First-principles data

r2SCAN+rVV10 with HSE06 band edges run on stibnite antimony trisulfide, point defect v(S), site 4c at 0.2 0.25 0.31, in the growth that favours it most (remark: further charges may be stable) finished: formation energy with Fermi level in mid gap = 0.73 eV
r2SCAN with HSE06 band edges run on InGa7As8 (F-43m, cubic), point defect As(In), in the growth that favours it most (remark: further charges may be stable) finished: formation energy with Fermi level in mid gap = 0.98 eV
r2SCAN+rVV10 run on cinnabar-type mercury selenide, self-trapped electron polaron (remark: no self-trapped carrier was found) finished: trapping energy = 0.00 eV
r2SCAN with HSE06 band edges run on Ga8SbAs7 (F-43m, cubic), point defect Mg(Ga), site 16e at 0.62 0.62 0.62 finished: transition level above valence band (0/-1) = 0.03 eV, transition level below conduction band (0/-1) = 0.88 eV
DD-RSH-CAM run on Ba3Hf2O7 (I4/mmm), K on Ba's site, site 4e at 0 0 0.19 finished: transition level above valence band (+1/0) = 1.36 eV, transition level below conduction band (+1/0) = 5.05 eV, transition level above valence band (0/-1) = 1.64 eV, transition level below conduction band (0/-1) = 4.77 eV
r2SCAN with HSE06 band edges run on AgCu2PSe4 (I-42m, tetragonal), point defect As(Se), in the growth that favours it most finished: formation energy with Fermi level at valence band top (charge +1) = 1.78 eV, formation energy with Fermi level at valence band top (charge 0) = 1.02 eV, formation energy with Fermi level at valence band top (charge -1) = 1.76 eV
HSE06 hybrid DFT run on BaSr2Y6O12 (P-6, hexagonal), (10-10) surface, O termination above O and Sr, from the bulk band edges finished: ionization energy = 6.2 eV
r2SCAN meta-GGA run on Cu3AlSe4 (I-42m, tetragonal), (001) surface, half a layer of Cu termination above 2 Se finished: tensile surface stress averaged over directions = -0.1 N/m
r2SCAN meta-GGA run on Co2MnSi0.5Sn0.5 (Fm-3m), random alloy finished: mixing energy = 28.6 meV/atom, interaction parameter = 0.458 eV per shared site, net spin moment = 1.26 μB/atom, density = 8.51 g/cm³, volume above Vegard's law = 0.2 %
r2SCAN meta-GGA run on CoPdSb2 (P-3m1, trigonal), (10-11) surface, half a layer of Co termination above Sb finished: tensile surface stress averaged over directions = 0.2 N/m
HSE06 hybrid DFT run on CsCoCl3·2H2O (Pcca), (100) surface, ending in H over Cl, from the bulk band edges finished: electron affinity = 2.7 eV
r2SCAN meta-GGA run on Cu3Al (I4/mmm, tetragonal), (112) surface, Cu3Al termination above Cu3Al finished: outer atoms move out from slab middle (Cu) = -0.02 Å, outer atoms move out from slab middle (Al) = 0.07 Å
HSE06 hybrid DFT run on BaZn(CN2)2 (Pbca), (100) surface, ending in Zn over N, from the bulk band edges finished: electron affinity = 0.7 eV
r2SCAN meta-GGA run on zincblende gallium phosphide, As(i) migration, q=-1 finished: migration barrier (in all three dimensions) = 1.06 eV
r2SCAN+rVV10 run on wurtzite GaSb (P63mc), (10-10) surface, ending in GaSb over GaSb, from the bulk band edges finished: electron affinity = 4.1 eV; vs measured: GaSb (zinc blende, F-43m): electron affinity 4.06 eV
r2SCAN meta-GGA run on half-Heusler LiAlSi, (110) surface, LiAlSi termination above LiAlSi finished: calculated gap at face = 0.11 eV